compound	space group	theory	result
Rb2KAs2Cl9	P321	r2SCAN+rVV10	dNN(As–Cl) 2.34 Å; dNN(K–Cl) 3.33 Å; dNN(Rb–Cl) 3.48 Å
SrPd4Ag	F-43m	r2SCAN	Pd–Pd nearest-neighbor distance 2.68 Å; dNN(Pd–Ag) 3.16 Å; dNN(Sr–Pd) 3.16 Å
Dy5Mo2O12	C2	r2SCAN+U	dNN(Mo–O) 1.87 Å; dNN(Dy–O) 2.22 Å
Sr4MnP4	P4_2/nmc	r2SCAN+rVV10	dNN(Mn–P) 2.31 Å; dNN(Sr–P) 3.11 Å
Ag4SnSb	P4/mmm	r2SCAN	dNN(Ag–Sn) 2.84 Å; dNN(Ag–Sb) 2.87 Å
Cu2RhSe2S	C2/m	r2SCAN	dNN(Cu–S) 2.28 Å; dNN(Cu–Se) 2.35 Å; dNN(Rh–S) 2.37 Å
LiNiSnO4	Imma	r2SCAN+U	dNN(Li–O) 1.89 Å; dNN(Ni–O) 1.92 Å; dNN(Sn–O) 2.05 Å
Hf2MnCoIr2Al2	P-4m2	r2SCAN	dNN(Co–Al) 2.68 Å; dNN(Hf–Co) 2.68 Å; dNN(Hf–Ir) 2.68 Å; dNN(Ir–Al) 2.68 Å; dNN(Hf–Mn) 2.74 Å
Ti2Nb2Co	I4/mmm	r2SCAN	dNN(Ti–Co) 2.66 Å; Nb–Nb nearest-neighbor distance 2.77 Å
Ca4CuZn3	Pmm2	r2SCAN	dNN(Cu–Zn) 2.50 Å; Zn–Zn nearest-neighbor distance 2.57 Å; dNN(Ca–Cu) 3.04 Å; dNN(Ca–Zn) 3.07 Å
PrNdO2(CN2)	P3m1	r2SCAN	dNN(C–N) 1.23 Å; dNN(Nd–O) 2.35 Å; dNN(Pr–O) 2.36 Å
Sr3Y2O6	I4/mmm	r2SCAN	dNN(Y–O) 2.11 Å; dNN(Sr–O) 2.33 Å